Calculated properties

| crystal | symmetry | system | functional | remark | result |
|---|---|---|---|---|---|
| I2Br | C2 | [100] axis strained uniaxially by -1% | PBEsol+D3(BJ) | doubtful | hole mass (harmonic mean over directions) 0.967 m_e |
| delafossite YCuO2 | R-3m | +1% biaxial strain in the (0001) plane | GGA-PBEsol | doubtful | hole mass (harmonic mean over directions) 1.623 m_e |
| K2CaPbBr6 | Fm-3m | - | MGGAC | - | hole mass (harmonic mean over directions) 1.223 m_e; median energy of the optical transitions 8.416 eV |
| Si8H19AlCl2N2 | P21 | - | mBJ | doubtful | hole mass (harmonic mean over directions) 5.359 m_e |
| KIrTe2 | R-3m | - | GGA-PBEsol | doubtful: two programs disagree under PBEsol | hole mass (harmonic mean over directions) 0.508 m_e |
| SrPdO3 | P63/mmc | - | SCAN | - | hole mass (harmonic mean over directions) 2.139 m_e |
| ordered Sn0.75Si0.25O2 | C222 | - | BLYP | - | hole mass (harmonic mean over directions) 3.059 m_e |
| LaScAg2Cd2Sb4 | P3m1 | - | r²SCAN | doubtful: the gap is so narrow that the bands may be inverted | hole mass (harmonic mean over directions) 0.133 m_e |